Computed values

aqueous-phase scission of the germanium–silicon bond in Ge(SiH3)(OH)2-SiH3 (a molecular model for SiGe) by HF (6 extra explicit H2O, [etchant] = 1 M, associative pathway) was studied in LC-ωPBE-D3(BJ)/SMD//B3LYP-D4 (remark: this method missed its lab check), where its ΔG of the product complex vs. separated reactants (25 °C) equals -3.5 kJ/mol.

Within r²SCAN+rVV10, Be/Sn co-substituted GaN in the layered hexagonal phase, kept flat, with cation-site fractions of 8.33% and 8.33%, respectively (zero pressure, one Ga40Be4Sn4N48 SQS) is found to have a Q_Bader(Ga), mean of 1.69 e, a Q_Bader(Be), mean of 1.74 e, a Q_Bader(Sn), mean of 2.17 e and a Q_Bader(N), mean of -1.74 e.

Within harmonic transition-state theory on optB88-vdW//rev-vdW-DF2, the reaction MoI4* + SiCl3* → MoI3* + SiCl3I* on tetragonal MoSi2(110) with a mixed Mo/Si termination (remark: the same calculation in rev-vdW-DF2 missed its lab check on barriers) is found to have a log10 of the forward rate coefficient in s⁻¹ per surface site at 200 °C, for unit coverages of the reactants of 4.8, a log10 of the forward rate coefficient in s⁻¹ per surface site at 300 °C, for unit coverages of the reactants of 6.2, a log10 of the forward rate coefficient in s⁻¹ per surface site at 400 °C, for unit coverages of the reactants of 7.2 and a lg(k_rev/s⁻¹) at 300 °C, site-normalised, unit coverages of 11.8.

Within RPBE//rev-vdW-DF2, Cu(hfac)(vtms) adsorbed on Al-terminated θ-CuAl2(001) precovered with 5.5 C2H5 per nm² (1.83 nm² cell, hfac: hexafluoroacetylacetonate, vtms: vinyltrimethylsilane, SiC5H12) (remark: the same calculation in rev-vdW-DF2 missed its lab check on clean surfaces; the surface itself rearranges; it may split as it lands; it binds differently on the clean surface) is found to have an adsorption energy relative to that on the clean surface (positive = destabilized) of 1.66 eV.

Within r2SCAN, an O vacancy with added H near the interface of SiO2 on the polar faces of 4H-SiC (2.6 Å into the amorphous SiO2 from interface 1, the Si face, (0001), of 4H-SiC against SiO2) (remark: one site in one model; the passivant doesn't stay bonded at the defect; this method missed its lab check) is found to have a Si–H bond length in charge state 0 of 1.488 Å, a ν̃_harm(Si-H), charge state 0 of 2179 1/cm, an anharmonic Si-H stretch wavenumber, charge state 0 of 2109 1/cm, a harmonic ν̃(Si–D) for defect charge 0 of 1568 1/cm and an anharmonic Si-D stretch wavenumber at charge state 0 of 1531 1/cm.

The reaction Ga(CH3)3(g) → Ga(CH3)2* + CH3* (dissociative adsorption; Ga(CH3)2 goes to the N atom and CH3 to the Ga atom) at two bonded surface atoms (bare Ga and bare N) on bare In0.25Ga0.75N(10-10) surface (1.39 nm² surface cell) was studied in r²SCAN+rVV10 (remark: one random arrangement of the alloy), where its new Ga-N bond length in the product equals 1.90 Å and its new C-Ga bond length in the product equals 1.97 Å.

Within LAK on r²SCAN geometries, an O atom (bonded to 3 In and 1 Zn; 2.78 Å from the defect) at an O vacancy (charge +2; the missing O was bonded to 3 In and 1 Zn; nearest metals In at 2.3 Å, Zn at 2.4 Å, In at 2.7 Å, In at 2.8 Å and In at 3.0 Å) in non-crystalline In-Zn oxide of metal composition In:Zn = 2:1 (remark: such values missed their lab check; a learned potential made the glass; includes a lasting rearrangement of the glass) is found to have a C_Q (e²qQ/h) of ¹⁷O of 0.71 MHz.

Within HSE06, C on the O site neighboring Cl on the O site in β-gallium oxide (charge 0, spin 1/2, on the O site with 3 Ga at a mean 1.91 Å and the O site with 4 Ga at a mean 2.01 Å, about Cs symmetry, nucleus: Ga with 4 O at 1.95 to 2.14 Å, 1 C at 1.97 Å and 1 Cl at 2.48 Å, 1.97 Å from the atom with the most spin, mean of 2 alike) (remark: this charge is never the stable one; the isotropic part lacks core polarization) is found to have a smallest-magnitude principal value of the ⁶⁹Ga hyperfine tensor of -81.6 MHz, a ⁶⁹Ga A-tensor eigenvalue of intermediate magnitude of -95.3 MHz and a principal value of A(⁶⁹Ga) with the greatest magnitude of -96.6 MHz.

Within RPBE + transition-state theory with a kT/h prefactor, a regular Si-Si bond near the interface of SiO2 on Si0.5Ge0.5(001) strained to Si (1.6 Å into the Si0.5Ge0.5 from interface 1, total charge 0, reaction: Si-Si + NH3 → Si-NH2 + H-Si) (remark: one path at one site in one model; an end point may not be fully relaxed; the start differs between HSE06 and r2SCAN; not checked against measurements) is found to have a log10 of the ZPE-corrected forward rate constant in s⁻¹ at 125 °C of -15.7 and a log10 of the ZPE-corrected forward rate constant in s⁻¹ at 400 °C of -3.8.

Vacancy-mediated migration of vanadium in Os-Al compound OsAl (Pm-3m) (replacing aluminum, with an aluminum-site vacancy as its partner) was studied in PBEsol on r²SCAN geometries (remark: not checked against measurements; a lower, disordered structure isn't counted; in the lowest pair an atom of Os has filled the Al vacancy and left its own site empty), where its E_b(solute–vacancy), with E_b > 0 for attraction equals -0.02 eV.

Within DD-r²SCAN, Hf on the Si site neighboring Zr on the Si site in quartz (silica) (P3221) (most stable geometry for each charge state) (remark: the supercell may bias an open shell's anisotropy; depends on the cell's size; not checked against measurements) is found to have a lowest principal value of the defect elastic dipole, q = +1, Fermi energy at the valence-band maximum (expansion positive) of -5.0 eV, an intermediate principal component of the defect elastic dipole in charge state +1, Fermi energy at the valence-band maximum, positive for a defect that expands the host of 3.4 eV and a highest elastic dipole principal value for the defect with charge +1, Fermi level at the top of the valence band (expansion positive) of 14.7 eV.

An O atom (neighbours Ga at 1.86 Å (which has 4 O), Ga at 1.90 Å (3 O), Ga at 1.92 Å (5 O); 3.07 Å from the defect) at an O vacancy holding one H (charge 0; as H on metal; the missing O was bonded to 3 Ga and 1 Zn; nearest metals Ga at 1.6 Å, Ga at 1.9 Å, Ga at 2.0 Å, Zn at 2.6 Å and Ga at 3.5 Å) in non-crystalline Ga-Zn oxide of metal composition Ga:Zn = 5:1 was studied in HSE06 on r²SCAN geometries (remark: not checked against measurements; a learned potential made the glass; this form is never the stable one in HSE06), where its ¹⁷O Fermi contact term equals -60.7 MHz, its principal ¹⁷O HFCC (smallest in magnitude) equals -46.2 MHz, its principal ¹⁷O hyperfine coupling constant of intermediate magnitude equals -46.3 MHz and its principal ¹⁷O HFCC (largest in magnitude) equals -89.6 MHz.

3C-SiC:S (F-43m, 1.56% of Si sites, [S] = 7.6×10²⁰ cm⁻³) (regular array of uncharged dopant atoms, r2SCAN-optimized cell of the undoped host, site point group -43m) was studied in r2SCAN (remark: the same calculation in HSE06 missed its lab check; another form is close in energy, and other methods may prefer it), where its SOC-induced change in the optical effective mass (undoped host, rigid-band approximation, same electron concentration) equals 0.0 %.

Within r²SCAN+rVV10, the reaction Si2Cl6(g) → SiCl3* + SiCl3* (dissociative adsorption; SiCl3 goes to the Ge rest atom and SiCl3 to the Ge adatom) at an adatom and the nearest rest atom (bare Ge and bare Ge) on clean (111) surface of germanium in its 2×2 adatom reconstruction (1.66 nm² surface cell) is found to have a ZPE correction to the adsorption energy of the unreacted adsorbed state of 0.01 eV and a ZPE(product) − ZPE(separated reactants) of 0.03 eV.

Within HSE06 ΔSCF on r²SCAN+rVV10 geometries, a surface Al atom (bonded to 5 O, and to O of the adsorbate; 1.6 Å below the adsorbate-free surface's top heavy atom; one of 2 alike) beside reacted acetylacetone (enol) (split into C5H7O2 (on Al) and H (on O)) on Al2O3(1-102) (α phase, hydroxylated, terminal OH: 4.1 nm⁻², bridging OH: 4.1 nm⁻²) (coverage 0.82 × 10¹⁴ cm⁻²) (remark: other products may be lower) is found to have an Al 2p3/2 binding energy shift relative to the substrate peak of 0.55 eV.

N on the As site neighboring a missing As atom in gallium arsenide (net magnetization 0 μB (q = +3), 1 μB (q = +2)) was studied in r2SCAN (remark: one charge is never the lowest (negative U); one charge would lose its carrier to a band; such values missed their lab check), where its structural relaxation energy of the q = +3 state from the atomic positions of the q = +2 state equals 0.43 eV, its electron–phonon coupling strength (Huang–Rhys factor) in charge state +3, from the geometry of charge state +2 equals 34, its effective harmonic phonon energy of the q = +3 potential energy curve in the +3/+2 configuration coordinate diagram equals 12 meV, its structural relaxation energy of the q = +2 state from the atomic positions of the q = +3 state equals 0.32 eV, its electron–phonon coupling strength (Huang–Rhys factor) in charge state +2, from the geometry of charge state +3 equals 28 and its effective harmonic phonon energy of the q = +2 potential energy curve in the +3/+2 configuration coordinate diagram equals 11 meV.

Ta on the Hf site in ordered Hf0.5Zr0.5O2 (Pc) (net magnetization 2 μB (q = -1), 1 μB (q = -2)) was studied in HSE06 (remark: one charge is never the lowest (negative U); the host also self-traps holes; from an extrapolated curve; such barriers missed their lab check, and real ones can be far lower), where its E_b (Marcus), hole capture, q = -2 equals 2.00 eV.

S migration by the interstitial mechanism in ScAl (Pm-3m) (under 1 bar of S2, as if the solution stayed dilute and no compound formed) was studied in RPBE + harmonic transition-state theory on rescaled r²SCAN geometries and vibrations (remark: not checked against measurements; the whole cell distorts at a saddle, so it may depend much on the cell's size; beyond the dilute limit, so only a formal value), where its base-10 logarithm of the permeability in atoms per meter per second at 100 °C equals 13.4, its base-10 logarithm of the permeability in atoms per meter per second at 400 °C equals 15.3 and its base-10 logarithm of the permeability in atoms per meter per second at 800 °C equals 16.3.

Within r²SCAN+rVV10, rock salt GaN with Be on 4.17% of the cation sites and Ti on 4.17% of the cation sites (stress-free, one quasi-random Ga44Be2Ti2N48 cell) is found to have an effective coordination number of gallium of 5.9, a mean bond distance of Ga to its bonded neighbours of 2.101 Å, an effective coordination number of titanium of 5.6, a mean bond distance of Ti to its bonded neighbours of 2.071 Å, an effective coordination number of beryllium of 3.0 and a mean bond distance of Be to its bonded neighbours of 1.718 Å.

An F atom (bonded to B, and to Mg of the surface; one of 2 alike) of intact adsorbed BF3 on clean (100) surface of MgO (coverage 0.71 × 10¹⁴ cm⁻²) was studied in HSE06 ΔSCF on r²SCAN+rVV10 geometries (remark: not checked against measurements), where its E_B(F 1s) − E_B(F 1s, F bonded to B in BF3 gas) equals -3.93 eV.

Interstitial Fe in wurtzite AlN (P63mc) (charge +3, 1 unpaired electron, no free-carrier scattering, 1e20 defects/cm³) was studied in HSE06 (partly with r²SCAN force constants) + T-matrix and Boltzmann transport (remark: the same calculation in r2SCAN missed its lab check on dopants that give free carriers; the defect's scattering is probably a little low; leaves out scattering by the defect's spin or reorientation), where its mode-averaged phonon-defect scattering rate at 2 THz with only the interatomic force constants (IFCs) perturbed equals 0.24 ns⁻¹, its mode-averaged phonon-defect scattering rate at 3 THz with only the interatomic force constants (IFCs) perturbed equals 1.4 ns⁻¹, its mode-averaged phonon-defect scattering rate at 4 THz with only the interatomic force constants (IFCs) perturbed equals 5.1 ns⁻¹, its mode-averaged phonon-defect scattering rate at 6 THz with only the interatomic force constants (IFCs) perturbed equals 140 ns⁻¹, its mode-averaged phonon-defect scattering rate at 8 THz with only the interatomic force constants (IFCs) perturbed equals 130 ns⁻¹ and its mode-averaged phonon-defect scattering rate at 12 THz with only the interatomic force constants (IFCs) perturbed equals 210 ns⁻¹.

Ag interstitial migration in hafnium carbide (Fm-3m) was studied in optB86b-vdW on r²SCAN geometries (remark: not checked against measurements), where its 3D migration barrier equals 2.58 eV, its solution energy at the highest saddle point, relative to bulk Ag equals 10.87 eV, its relative energy of the true interstitial configuration, referenced to the most stable configuration with the atom on a host site equals 1.59 eV and its migration barrier for purely interstitial diffusion, without occupying a host lattice site equals 0.99 eV.

the aqueous cleavage of the Si-N bond of SiF3-NHSiF3 (a cluster model of silicon nitride) by H3PO4 (3 further explicit waters, etchant at 1 mol/L, associative path) was studied in ωB97M-V/C-PCM//B3LYP-D4 (remark: this method missed its lab check; ωB97M-V's Si-N barriers are far below those from measured etch rates), where its Gibbs free energy barrier at 25 °C (largest rise from the reactants or any preceding minimum) equals 45.1 kJ/mol and its base-10 logarithm of the per-bond Eyring rate in s⁻¹ at 25 °C and an etchant concentration of 1 mol L⁻¹ equals 4.9.

Y on the Hf site neighboring a H interstitial defect in hafnium oxide (Pca21) (charge -1, spin 1/2, about C1 symmetry, nucleus: O with 1 H at 1.53 Å, 2 Hf at 2.07 to 2.14 Å and 1 Y at 2.19 Å, 1.53 Å from the atom with the most spin) was studied in PBEsol on HSE06 geometries (remark: this charge is never the stable one; the electron may be partly the host's own), where its isotropic hyperfine interaction with the oxygen-17 nucleus equals -103 MHz, its anisotropic ¹⁷O hyperfine coupling constant b (A∥ = a + 2b) equals -38.9 MHz, its ¹⁷O quadrupole coupling constant equals -3.84 MHz and its atomic spin population (Voronoi partitioning) equals 0.244 electrons.

An O atom (bonded to Mo, and to Si of the surface; O-Mo 1.83 Å, O-surface Si 1.74 Å) of intact adsorbed MoO2Cl2 on bare Si(100) slab with p(2×2) dimer buckling (coverage 0.85 × 10¹⁴ cm⁻²) was studied in r²SCAN ΔSCF on r²SCAN+rVV10 geometries (remark: not checked against measurements; at best metastable, as a reacted form is lower; less sure, as electrons probably drifted into a level that the hole pulls down), where its E_B(O 1s) − E_B(O 1s, O bonded to Mo in MoO2Cl2 gas) equals -2.13 eV and its screening contribution to the O 1s binding energy shift with respect to O bound to Mo in gaseous MoO2Cl2 equals -2.36 eV.

Cu substituting for Al at the coincidence interface of RuAl(110) with Ta-terminated WC-type TaN(0001) (one solute atom per 1.51 nm², with TaN strained 1.6% and -0.5% to fit a 6:10 surface-cell match at 24.7° rotation) was studied in r2SCAN (remark: this method missed its lab check; an idealized interface, with no sites tried inside the TaN; the host has moments that may be an artifact; its electronic state is unsure; may not be fully relaxed; the conductor would break within itself first), where its free-surface minus interface segregation energy per solute atom (Rice-Wang, negative = embrittling), with the solute on the RuAl fracture surface equals 0.20 eV and its change in work of separation per unit area, solute on the RuAl fracture surface equals 0.02 J m⁻².

gaseous GaMe(OMe) (name: methoxo(methyl)gallium) was studied in binary-encounter-Bethe (BEB) theory on G0W0 levels//ωB97X-D3(BJ) (remark: not checked against measurements), where its total electron impact ionisation cross-section at 8 eV equals 0.0332 Å², its total electron impact ionisation cross-section at 10 eV equals 0.279 Å², its total electron impact ionisation cross-section at 12 eV equals 0.801 Å², its total electron impact ionisation cross-section at 15 eV equals 1.89 Å², its total electron impact ionisation cross-section at 20 eV equals 4.40 Å² and its total electron impact ionisation cross-section at 30 eV equals 7.87 Å².

Within r2SCAN, an O atom (bonded to 3 In; 3.27 Å from the defect) at interstitial H (charge -1; as H on metal; nearest metals Ga at 1.6 Å, In at 2.9 Å, In at 3.1 Å, Zn at 3.2 Å and In at 3.3 Å) in a-InGaZnO (In:Ga:Zn = 10:1:1) (remark: not checked against measurements; a learned potential made the glass; the structure isn't a minimum in HSE06; usually not the lowest form at this charge; without the cell's charged background, about 0.2 eV higher per unit of positive charge; with the core hole its sign may differ) is found to have an initial-state O 1s binding energy relative to the average for oxygen in the defect-free film of 0.04 eV and an initial-state O 1s core-level binding energy shift relative to the same atom in the defect-free structure of -0.06 eV.

F_C at the C core of the vacancy-type Frank partial dislocation in silicon carbide (P63mc) (4H polytype, b = 1/4[0001], ξ along ⟨11-20⟩, faulted (0001) plane, lowest-energy core among those searched, 12.3 Å line length per defect) was studied in dielectric-dependent r²SCAN hybrid on r²SCAN geometries (remark: the same calculation in r2SCAN missed its lab check in Si), where its defect–dislocation binding energy for q = +1, positive for attraction equals 4.30 eV.

the Al(C2H5)2* + NiCl2* → Al(C2H5)2Cl* + NiCl* step on the (10-11) surface of Ni2Al3 with Al termination was studied in rev-vdW-DF2 (remark: the saddle is only one stage's, and another may be higher; DFT didn't follow the whole path), where its Ni-Cl separation at the saddle point for the dissociating bond equals 2.35 Å, its Al-Cl bond length in the transition state (forming bond) equals 3.21 Å, its TS imaginary mode frequency with a frozen slab (absolute value) equals 44 1/cm and its ZPVE correction to the forward barrier height equals 0.00 eV.

Within HSE06 ΔSCF on r²SCAN+rVV10 geometries, a Si atom (bonded to 3 Cl and Si) of intact adsorbed Si2Cl6 on hydroxylated (-111) surface of monoclinic ZrO2 with 4.5 bridging OH groups per nm² (coverage 0.75 × 10¹⁴ cm⁻²) (remark: not checked against measurements; partly dissociated, with a bond stretched by over 18%; a bond of the surface opens) is found to have a Si 2p3/2 core-level shift with respect to Si bound to 3 Cl and another Si in gaseous Si2Cl6 of -2.49 eV.

the product complex of the gas-phase ligand exchange TaBr5 + GeH4 → TaHBr4 + GeH3Br (singlet) was studied in ωB97X-D3(BJ), where its distance between the Ta and Br atoms whose bond is broken in the reaction equals 2.86 Å, its Ta-Br Mayer bond order (bond broken by the reaction) equals 0.40, its distance between the Ge and H atoms whose bond is broken in the reaction equals 2.62 Å, its Ge-H Mayer bond order (bond broken by the reaction) equals 0.03, its d(Ta–H) for the bond formed by the reaction equals 1.74 Å and its Mayer bond index of the Ta-H bond that the reaction creates equals 0.90.